Calculated properties

substitutional Ru on Al sites at the Σ5 (210)[001] STGB in L1₂ Al₃Sc (solute coverage 0.89 atoms/nm²) was studied in r²SCAN (remark: not checked against measurements), where its segregation energy relative to the equivalent site in bulk Al₃Sc (negative if bound), most stable site equals -0.97 eV.